Computed values

r²SCAN predicts that ZrV2O7 in R-3, rhombohedral has a mean atomic volume of 19.4 Å^3/atom.

HSE predicts that RbCuSe in Cmcm has a mean atomic volume of 31.8 Å^3/atom.

r²SCAN+rVV10 gives Lu2Ni2Pb in Cmmm a mean atomic volume of 19.3 Å^3/atom.

r²SCAN predicts that PbLuInS4 in Pnma, orthorhombic has a mean atomic volume of 23.1 Å^3/atom.